Calculated properties

Crystal	Space group	System	Method	Remark	ΔE_f [eV]
V₂MoCr	P4/mmm	neutral Cr vacancy, relative to the pure elements, supercell of 32 atoms	PET-OMat-S (machine-learned potential)	-	3.01
In₄GaAl₂As₇	R3m	neutral F interstitial, relative to the pure elements, supercell of 42 atoms	PBEsol	-	-2.16
CaPt₃P	I4mm	neutral P self-interstitial, relative to the pure elements, supercell of 25 atoms	PBEsol	doubtful: the cell, or its vacuum, may be too small for this result	1.69
In₅Ga₂As₂Sb₅	R3m	neutral antisite Sb on the In sublattice (site 3 of 5), relative to the pure elements, supercell of 42 atoms	SevenNet-l3i5 (machine-learned potential)	-	1.08
SrTcO₃	Imma	neutral H interstitial, relative to the pure elements, supercell of 30 atoms	r2SCAN+D3(BJ)	-	1.19
In₇PAs₄Sb₂	R3m	neutral Sb vacancy (site 1 of 2), relative to the pure elements, supercell of 42 atoms	OFR2	doubtful: it includes the strain energy of another functional's geometry	1.83
Bi₃AsS₃	P2₁/m	neutral As vacancy, relative to the pure elements, supercell of 28 atoms	LDA	-	1.26
Ge6SSe4Te	P1	neutral Se vacancy (site 2 of 4), 24-atom cell, from the pure elements	r2SCAN	doubtful: it includes the strain energy of another functional's geometry	1.60
GaAl3PSb3	R3m	neutral Al vacancy (site 2 of 3), 32-atom cell, from the pure elements	PBEsol	-	2.25
Y₂Pt₅Cu₅	Pmmm	neutral Pt vacancy (next to 4 Cu, 5 Pt and 3 Y), relative to the pure elements, supercell of 24 atoms	HSE06	doubtful: it includes the strain energy of another functional's geometry	1.70
HgZn₃S₃Se	R3m	neutral antisite Se on the S sublattice (site 5 of 6), relative to the pure elements, supercell of 48 atoms	r2SCAN	-	0.25
CoTeI	-	neutral I vacancy in a sheet, relative to the pure elements, supercell of 36 atoms	WC	doubtful: it includes the strain energy of another functional's geometry	2.10
Mg₂Cd₂Se₃Te	R3m	neutral antisite Te on the Cd sublattice (next to 1 Se and 3 Te), relative to the pure elements, supercell of 32 atoms	HSE06	doubtful: it includes the strain energy of another functional's geometry	2.70
MgRhNiIn	F-43m	neutral Mg vacancy, relative to the pure elements, supercell of 32 atoms	PBEsol	doubtful	2.44
ZrPd3	Pm-3m	neutral Zr vacancy, 32-atom cell, Pd-rich	PBEsol	-	-0.14
HfAsO₄F	C2/m	neutral As self-interstitial, relative to the pure elements, supercell of 28 atoms	HSE06	doubtful	2.80
BaCaMg	I4mm	neutral Mg vacancy, relative to the pure elements, supercell of 27 atoms	HSE06	doubtful: it includes the strain energy of another functional's geometry	0.55
Y₂Sc₅InN₈	P4/mmm	neutral antisite In on the Sc sublattice (site 2 of 2), relative to the pure elements, supercell of 32 atoms	PET-OMAD-S (machine-learned potential)	-	4.62
Cd3SnS4	P4/mmm	neutral Sn-on-Cd antisite (site 2 of 2), 32-atom cell, from the pure elements	r2SCAN	-	0.82
Hg₅SSeTe₃	Cm	neutral Hg vacancy (next to 4 Te), relative to the pure elements, supercell of 30 atoms	SevenNet-0+D3(BJ) (machine-learned potential)	-	0.56
MnPdNi4	F-43m	neutral Ni-on-Pd antisite, 24-atom cell, from the pure elements	optB88-vdW	doubtful: it includes the strain energy of another functional's geometry	0.43
TiNiSi	P-62m	neutral Ti vacancy, 27-atom cell, from the pure elements	PBEsol	-	3.06
CaInN	P4/nmm	neutral N vacancy, relative to the pure elements, supercell of 24 atoms	SevenNet-l3i5 (machine-learned potential)	-	0.12
BaAgAuSnSe₄	C2	neutral Ag vacancy, relative to the pure elements, supercell of 32 atoms	PBEsol	-	0.25
Zr3Ru2Si4	C2/m	neutral Si vacancy (9-fold site), 27-atom cell, from the pure elements	r2SCAN	-	3.33
MgRh2PdB	P4/mmm	neutral Rh-on-Mg antisite, 30-atom cell, from the pure elements	MACE-MPA-0 (machine-learned potential)	-	3.00
Ta₄WTe₁₀	Cm	neutral Ta vacancy (site 4 of 4), relative to the pure elements, supercell of 45 atoms	HSE06	doubtful: it includes the strain energy of another functional's geometry	3.26
KLuO2	P63/mmc	neutral K interstitial, 32-atom cell, from the pure elements	r2SCAN	-	6.18
CsFeS₂O₈	P-3	neutral O vacancy (2-fold site), relative to the pure elements, supercell of 36 atoms	r2SCAN+rVV10	not the ground state	3.05
ordered Hf₁.₅Zr₀.₅N	C2/m	neutral N vacancy (next to 5 Hf and 1 Zr), relative to the pure elements, supercell of 36 atoms	r2SCAN	doubtful	4.07
YTlP₂Se₆	P2₁	neutral Se vacancy (site 2 of 6), relative to the pure elements, supercell of 40 atoms	PBEsol	-	0.74
La₃Pt₄Zn₄	C2/m	neutral La self-interstitial, relative to the pure elements, supercell of 33 atoms	PBEsol	-	1.57